Calculated properties

| formula | symmetry | theory | result |
|---|---|---|---|
| Mo4Ni3O15 | P-1 | r²SCAN+U+rVV10 | shear modulus G 49 GPa; Young modulus 129 GPa |
| Sn2Zn2AsP3 | C2 | the study of doping limits (r²SCAN, against HSE06's band edges) | depth of the n-type pinning level below the bottom of the conduction band 0.11 eV; Fermi-level limit for hole doping, measured upward from the top of the valence band -0.06 eV |